First-principles data

| Compound | Symmetry | Theory | Formation energy [eV/atom] |
|---|---|---|---|
| KBiCuCl6 | C2 | r2SCAN+U+rVV10 | -1.2 |
| Mg2Rh2Ga3 | C2/m | r2SCAN meta-GGA | -0.6 |
| Sr3PdAs4 | Immm | r2SCAN+rVV10 | -1.1 |
| YMnRuGe2 | I-4m2 | r2SCAN meta-GGA | -0.7 |
| Zr3C2 | P-3m1 | r2SCAN meta-GGA | -0.8 |
| Cr3RuIr4 | Pmma | r2SCAN meta-GGA | -0.2 |
| La6P2SeS3 | C2/m | r2SCAN+rVV10 | -2.3 |
| Cu4GeS4 | P21/c | r2SCAN meta-GGA | -0.3 |